Computed values

According to PET-OMat-S (machine-learned potential), AuAl4Si [#123] (remark: without LO-TO splitting) has a highest-frequency Γ mode without LO–TO splitting of 327 1/cm.
According to PBEsol, Ge7Si3 [Imm2] (remark: without LO-TO splitting) has a highest-frequency Γ mode without LO–TO splitting of 398 1/cm.